r2SCAN gives AlGa$_2$Zn$_8$ in C2/m, No. 12 a Zn 3d projected DOS at the Fermi level (states/eV per Zn atom) of 0.009, a Ga 4s projected DOS at the Fermi level (states/eV per Ga atom) of 0.067, a Ga 4p projected DOS at the Fermi level (states/eV per Ga atom) of 0.33 and an Al 3p projected DOS at the Fermi level (states/eV per Al atom) of 0.31.